DFT results

| Crystal | Symmetry | Functional | Result |
|---|---|---|---|
| Pt5Cd | Cmmm | GAM | electronic DOS in a window of about ±0.2 eV centered on the Fermi energy 1.109 states/eV per atom |
| Ge₃C₅ | No. 1 | optB88-vdW | E_form 0.76 eV/atom |